Computed values

Crystal, Case, Method, Remark, Core-level Co 2p3/2 binding-energy shift (relative to the substrate's own line) [eV]
adsorbate-free CoSi2(111) cut to expose an intact Si-Co-Si sandwich layer, "surface Co atom (bonded to 7 Si, and to W of the adsorbate; 0.4 Å below the adsorbate-free surface's top heavy atom) beside intact adsorbed WCl5, surface coverage 0.91 nm⁻²", RPBE ΔSCF on r2SCAN+rVV10 geometries, "its lab check passed, but had no case like this; may be in another magnetic state; at best metastable, as a reacted form is lower", 0.08
clean Co(0001), "surface Co atom (bonded to 9 Co, and to P of the adsorbate; 0.1 Å above the adsorbate-free surface's top heavy atom) beside intact adsorbed PH3, surface coverage 1.19 nm⁻²", PBEsol ΔSCF on r2SCAN+rVV10 geometries, "its lab check passed, but had no case like this; at best metastable, as a reacted form is lower; about the mean of a spin-split line", -0.05